Task: estimate the RPBE//rev-vdW-DF2 result for the reaction Ni(tmeda)Cl2(g) + 1/2 CH3OH(g) → Ni(s) + tmeda(g) + 1/2 CO(g) + 2 HCl(g) (tmeda: tetramethylethylenediamine) (remark: this method missed its lab check, putting depositions too far uphill).
Answer: reaction energy from total electronic energies 1.04 eV, Gibbs reaction energy at 200 °C, all gases at 1 bar each -0.77 eV, Gibbs reaction energy at 300 °C, all gases at 1 bar each -1.08 eV and Gibbs reaction energy at 400 °C, all gases at 1 bar each -1.39 eV

Task: estimate the rev-vdW-DF2 result for the reaction Ir(CH2CHCHCH2)Cp(g) + 1/2 CH3CH(CH3)OH(g) → Ir(s) + CpH(g) + CH2CHCHCH2(g) + 1/2 CH3C(CH3)O(g) (remark: this method missed its lab check, putting depositions too far uphill).
Answer: reaction energy from total electronic energies -0.27 eV, Gibbs reaction energy at 200 °C, all gases at 1 bar each -1.29 eV, Gibbs reaction energy at 300 °C, all gases at 1 bar each -1.49 eV and Gibbs reaction energy at 400 °C, all gases at 1 bar each -1.68 eV

Task: estimate the optB88-vdW//rev-vdW-DF2 result for the reaction Mo(CH2CHCH2)Cp(CO)2(g) + 7 N2H4(g) → Mo(s) + CH3CHCH2(g) + 5 HCN(g) + 2 CO(g) + 9 NH3(g) (remark: this method missed its lab check, putting depositions too far uphill).
Answer: reaction energy from total electronic energies -1.85 eV, Gibbs reaction energy at 200 °C, all gases at 1 bar each -9.51 eV, Gibbs reaction energy at 300 °C, all gases at 1 bar each -10.92 eV and Gibbs reaction energy at 400 °C, all gases at 1 bar each -12.33 eV

Q: What does r2SCAN+rVV10//rev-vdW-DF2 give for the reaction Cu(hfac)(vtms)(g) + 1/2 HCOOH(g) → Cu(s) + Hhfac(g) + vtms(g) + 1/2 CO2(g) (Hhfac: hexafluoroacetylacetone (enol), hfac: hexafluoroacetylacetonate, vtms: vinyltrimethylsilane, SiC5H12) (remark: this method missed its lab check, putting depositions too far uphill)?
A: The reaction energy from total electronic energies is 0.04 eV, the Gibbs reaction energy at 200 °C, all gases at 1 bar each is -0.83 eV, the Gibbs reaction energy at 300 °C, all gases at 1 bar each is -1.00 eV and the Gibbs reaction energy at 400 °C, all gases at 1 bar each is -1.17 eV.

Q: What does rev-vdW-DF2 give for the reaction Co(acac)2(g) + 1/2 chd(g) → Co(s) + 9/2 C2H4(g) + 4 CO(g) (acac: acetylacetonate, chd: 1,3-cyclohexadiene) (remark: this method missed its lab check, putting depositions too far uphill)?
A: The reaction energy from total electronic energies is 6.94 eV, the Gibbs reaction energy at 200 °C, all gases at 1 bar each is 0.92 eV, the Gibbs reaction energy at 300 °C, all gases at 1 bar each is -0.21 eV and the Gibbs reaction energy at 400 °C, all gases at 1 bar each is -1.33 eV.

Task: estimate the RPBE//rev-vdW-DF2 result for the reaction Rh(MeCp)(chd)(g) + 33/4 O2(g) → Rh(s) + C6H6(g) + 6 CO2(g) + 9/2 H2O(g) (chd: 1,3-cyclohexadiene) (remark: this method missed its lab check, putting depositions too far uphill).
Answer: reaction energy from total electronic energies -34.43 eV, Gibbs reaction energy at 200 °C, all gases at 1 bar each -35.64 eV, Gibbs reaction energy at 300 °C, all gases at 1 bar each -35.93 eV and Gibbs reaction energy at 400 °C, all gases at 1 bar each -36.23 eV

Q: What does r2SCAN+rVV10//rev-vdW-DF2 give for the net reaction CoH(PF3)4 (gas) + 4 SiH3Cl (gas) ⟶ CoSi2 (solid) + 4 PF3 (gas) + 2 SiCl2 (gas) + 13/2 H2 (gas) (remark: this method missed its lab check, putting depositions too far uphill)?
A: The reaction energy from total electronic energies is 4.55 eV, the Gibbs reaction energy at 200 °C, all gases at 1 bar each is -0.79 eV, the Gibbs reaction energy at 300 °C, all gases at 1 bar each is -1.78 eV and the Gibbs reaction energy at 400 °C, all gases at 1 bar each is -2.77 eV.

Task: estimate the RPBE//rev-vdW-DF2 result for the reaction Sc(Me-amd)3(g) + 1/3 Si3H8(g) → ScSi(s) + 3 C2H4(g) + 6 HCN(g) + 35/6 H2(g) (Me-amd: N,N'-dimethylacetamidinate) (remark: this method missed its lab check, putting depositions too far uphill).
Answer: reaction energy from total electronic energies 11.87 eV, Gibbs reaction energy at 200 °C, all gases at 1 bar each 1.11 eV, Gibbs reaction energy at 300 °C, all gases at 1 bar each -0.78 eV and Gibbs reaction energy at 400 °C, all gases at 1 bar each -2.67 eV